Computed values

crystal & symmetry & system & theory & remark & result \\
\hline
W2C & P-31m & vacancy-mediated Al diffusion, substitutional on the W site, paired with V_W & optB86b-vdW on r²SCAN geometries & the same calculation in r2SCAN missed its lab check & activation energy of diffusion at a fixed vacancy concentration 2.58 eV \\
non-crystalline HfO2 with 6.7 surface OH groups per square nanometer & - & reaction O-H* + HfCp(NMe2)3 → O-Hf(C5H5)(NMe2)2* + HNMe2 (HfCp(NMe2)3 = (cyclopentadienyl)tris(dimethylamido)hafnium) at a full inhibitor layer of pyrrole (bound by pyrrole + OH* → C4H4N* + H2O; 3.3 per nm²), surface cell area 1.19 nm², p = 10 Pa & transition-state theory on rev-vdW-DF2//r²SCAN+rVV10 & not checked against measurements; one patch of a glass that a learned potential made; with estimated vibrations & log10 of the rate constant of the reaction from the adsorbed state in s⁻¹ (250 °C) -6.1 \\
AlN(10-10), with one NH2 on each top Al and one H on each top N, after replacing 2.2 NH2 per nm² by Cl & - & periodic surface cell, 0.93 nm² in area & HSE06//r²SCAN+rVV10 & - & shift of the vacuum level from the unmodified surface (against the potential deep in the slab) 0.90 eV \\
non-polar orthorhombic (Pbcn) ZrO2 with Sn on 37.5% of the cation sites & - & stress-free, one quasi-random Zr20Sn12O64 cell & DFT-PBEsol & not checked against measurements & shortest edge of the pseudocubic cell 4.931 Å; middle edge of the pseudocubic cell 5.197 Å; longest edge of the pseudocubic cell 5.680 Å \\
gaseous CuCl(NCMe)⁺ & - & doublet, cation of: (acetonitrile)chlorocopper & ωB97X-D3(BJ) & - & Hirshfeld charge on the Cu atom 0.68 e; Hirshfeld charge on the Cl atom 0.01 e; Hirshfeld charge on the acetonitrile ligand 0.31 e; Hirshfeld spin population on the Cu atom 0.43; Hirshfeld spin population on the Cl atom 0.55; Hirshfeld spin population on the acetonitrile ligand 0.02 \\
otherwise hydrogen-covered silicon (110) face & - & band of the bend of SiH bonded to three Si (4 modes per cell) at the reacting site before the step BH3(g) → BH2* + H* (at two bonded surface atoms (bare Si and bare Si)), computational cell 1.3 nm² in area & DFT-PBEsol & - & harmonic wavenumber (intensity-weighted mean) 588 cm-1 \\
HF attack on a Si(OH)3-OSi(OH)3 cluster representing SiO2 with Si–O bond rupture in aqueous medium & - & microsolvated by 3 extra waters, 1 mol/L etchant, associative route & LC-ωPBE-D3(BJ)/SMD//B3LYP-D4 & this method missed its lab check & Gibbs energy of the reactant complex relative to the separated reactants (25 °C) 18.5 kJ/mol; Gibbs energy of the first transition state relative to the separated reactants (Si-F forms, 25 °C) 59.5 kJ/mol; Gibbs energy of the first intermediate relative to the separated reactants (adduct, 25 °C) 35.5 kJ/mol; Gibbs energy of the second transition state relative to the separated reactants (H transfer, 25 °C) 36.2 kJ/mol; Gibbs energy of the second intermediate relative to the separated reactants (adduct, 25 °C) 34.9 kJ/mol; Gibbs energy of the third transition state relative to the separated reactants (Si-O breaks, 25 °C) 44.0 kJ/mol \\
pristine C54-TiSi2(001) & - & tetrakis(dimethylamido)hafnium adsorbed, 1.57 nm² of surface per supercell & optB88-vdW//r²SCAN+rVV10 & not checked against measurements; the slab has a lower form & molecular adsorption energy (negative if bound) -3.33 eV \\
bare Al(111) & - & S atom (bonded to H and C, and to Al of the surface) of intact adsorbed EtSH, coverage 0.91 per nm² & r²SCAN+rVV10 & - & bond length S-H 1.35 Å; bond length S-C 1.84 Å; bond length S-Al (to the surface) 2.61 Å; height above the adsorbate-free surface's top heavy atom 2.8 Å \\
AlLi & Fd-3m & random distribution of Al on the Li sublattice, concentration 12% on the lithium sublattice, 6.2 per 100 sites overall & LDA on PBEsol geometries & a cell changed shape, which a film might not allow & density of states at the Fermi level 0.27 states/(eV atom) \\
reaction [CrCl4(H2O)2]⁻(aq) ⇌ [CrCl4(OH)(H2O)]²⁻(aq) + H⁺(aq) & - & - & r²SCAN-D4/SMD//B3LYP-D4 with 12 explicit outer waters & the same calculation in ωB97M-V/SMD missed its lab check; the method's mean absolute error on like measurements is 2.6 log units & pKa at 25 °C 8.0 \\
reaction tmm* → CH2C(CH)CH2* + H* on Al-terminated θ-CuAl2(001) & - & tmm: trimethylenemethane & r²SCAN+rVV10//rev-vdW-DF2 & not checked against measurements; the surface itself rearranges & reaction energy (each species adsorbed separately) 0.96 eV \\